At the HSE06 level, N_O-H complex near the a-HfO$_2$/a-In$_2$O$_3$ interface (2.3 Å into the amorphous In2O3 from interface 1) (remark: one site in one model; a metastable level; the glass itself may hold the carrier; the passivant doesn't stay bonded at the defect; includes a wider rearrangement of the stack; this method missed its lab check) shows a trap energy E$_T$ − E$_V$ for the +4/+3 transition, with respect to the a-In$_2$O$_3$ valence band of 1.25 eV and a trap energy E$_T$ − E$_V$ for the +3/+2 transition, with respect to the a-In$_2$O$_3$ valence band of 1.88 eV.